| formula | space group | case | measured | theory | remark | result |
|---|---|---|---|---|---|---|
| Nb3W5 | Im-3m | - | - | PET-MAD-S 1.6 (machine-learned potential) | - | isotropic shear modulus μ (Hill approximation) 81.35 GPa; Hill-averaged Young's modulus 212.8 GPa; C11 293.7 GPa; C12 130.4 GPa; C44 81.15 GPa; isotropic Poisson ratio (VRH) 0.308 |
| CuNiGaAl | P4mm | - | - | HSE06 | - | C13 122.5 GPa; C33 175.2 GPa; C44 91.67 GPa; isotropic Poisson ratio (VRH) 0.334; speed of sound (longitudinal, polycrystalline) 5.372 km s⁻¹; polycrystalline shear wave velocity 2.685 km s⁻¹ |
| Zr3PbO8 | C222 | - | - | PBEsol | - | ΔH_f -2.79 eV per atom |
| HfZrGeN | P-6m2 | - | - | LAK | - | D(E) averaged from about 0.2 eV below to about 0.2 eV above E_F 0.358 states/eV per atom |
| TaRu2In | P4/mmm | - | - | PBEsol | - | average volume per atom 15.8 Å³/atom |
| MgSnSbBi | R3m | - | - | r2SCAN | - | ΔH_f -0.06 eV per atom |
| Cu2CrS4 | I-42m | at 4 GPa | - | r²SCAN+rVV10 | - | length of lattice vector a 5.141 Å; lattice parameter c 9.314 Å; mass density 4.147 g cm⁻³; average nearest-neighbor distance 2.148 Å; min. S–1NN distance 2.117 Å; longest S bond length in the first coordination shell 2.226 Å |
| W3Ti | P4/mmm | - | - | r2SCAN | - | K_0 260 GPa |
| Cs2K2BeBi2 | R-3m | - | - | PET-MAD-S 1.6 (machine-learned potential) | - | lowest Γ-point phonon frequency excluding acoustic modes (imaginary reported as negative) 16.66 cm-1; average lattice thermal conductivity at 300 K 0.318 W/m-K; κ_ph(300 K) perpendicular to the c axis 0.319 W/m-K; c-axis phonon thermal conductivity κ_ph at T = 300 K 0.315 W/m-K; isotopically pure lattice thermal conductivity κ_pure at 300 K, averaged over x, y and z 0.318 W/m-K |
| Sc3Cu2Zn | P4/mmm | +1% strain applied along the [110] axis | - | rMS-RPBEl | - | average volume per atom 18.0 Å³/atom |
| Cr3N | P6322 | -3% biaxial strain in the (0001) plane | - | HSE06 | - | average volume per atom 9.4 Å³/atom |
| Ir4As4TeSe3 | R3 | - | - | PET-OMAD-S (machine-learned potential) | - | ΔH_f -0.48 eV per atom |
| BaPbHf2O6 | Imm2 | - | - | r2SCAN | - | conduction-band effective mass 0.42 m0 |
| Li2HgGeS2Te2 | Fmm2 | - | - | WC | - | lowest Γ-point phonon frequency excluding acoustic modes (imaginary reported as negative) 11.04 cm-1 |
| Ga2Al3N5 | Imm2 | - | - | PET-OMat-S (machine-learned potential) | without LO-TO splitting | highest phonon wavenumber at q = 0 (without LO–TO splitting) 753 cm-1 |
| Zn2Cd2SeS3 | P1 | - | - | GLLB-SC | - | conduction-band effective mass 0.15 m0 |
| CaBi2S3O | Cm | - | - | PBEsol | - | ΔH_f -1.08 eV per atom |
| tricopper antimonide | P6_3/mmc | - | Cu3Sb (phase not stated): formation enthalpy = -2.5 kcal/mol (298 K) | r2SCAN | - | ΔH_f 0.09 eV per atom |
| Ag2Si | R-3m | - | - | MACE-MPA-0 (machine-learned potential) | - | ΔH_f 0.20 eV per atom |
| PH4Br | P4/nmm | +3% shear strain between [100] and [001] | - | MACE-MPA-0+D3(BJ) (machine-learned potential) | without LO-TO splitting | highest phonon wavenumber at q = 0 (without LO–TO splitting) 2316 cm-1 |
| Cd2SnGeP4 | I-4 | under biaxial strain of +2.4% in the (100) plane | - | r2SCAN | - | energy relative to the unstrained structure 7.991 meV/atom; average in-plane stress (tensile positive) 2.172 GPa |
| ScIr2AuB2 | Cmmm | - | - | HSE06 | without LO-TO splitting | highest phonon wavenumber at q = 0 (without LO–TO splitting) 652 cm-1 |
| MgNiGa | I4mm | - | - | r2SCAN | - | C13 65.59 GPa; C33 111.7 GPa; C44 79.07 GPa; isotropic Poisson ratio (VRH) 0.272; speed of sound (longitudinal, polycrystalline) 5.137 km s⁻¹; polycrystalline shear wave velocity 2.876 km s⁻¹ |
| Pb5S2Se3 | I4/mmm | - | - | DSH+SOC | doubtful: the k-mesh, or the interpolation on it, may be too coarse | calculated minimum direct band gap 0.155 eV |
| Rb2CdZnF6 | Fm-3m | - | - | HSE06 | - | length of lattice vector a 8.571 Å; mass density 4.881 g cm⁻³; average nearest-neighbor distance 2.266 Å; mean interatomic distance between rubidium and its 12 nearest neighbouring atoms 3.032 Å |
| Ag4SiGeS6 | Cm | - | - | SCAN | doubtful: it includes the strain energy of another functional's geometry | ΔH_f -0.34 eV per atom |
| Be3HgTe4 | P-43m | - | - | MACE-MPA-0 (machine-learned potential) | - | ΔH_f -0.27 eV per atom |
| W2Ru3Ag3 | Amm2 | - | - | LDA | - | D(E) averaged from about 0.2 eV below to about 0.2 eV above E_F 0.605 states/eV per atom |
| In3GaAs2P2 | Pmm2 | - | - | HSE06 | - | average volume per atom 25.6 Å³/atom |
| In3GaAs2Sb2 | C2/m | - | - | r2SCAN | - | average volume per atom 24.5 Å³/atom |
| Mg2SiO4 | Fd-3m | - | formation enthalpy = -512 kcal/mol (spinel, 298 K) | MACE-MPA-0+D3(BJ) (machine-learned potential) | - | ΔH_f -3.00 eV per atom |
| BaSrGa4O8 | F-43m | - | - | r²SCAN+D4 | - | total (electronic + ionic) dielectric constant 13.4 |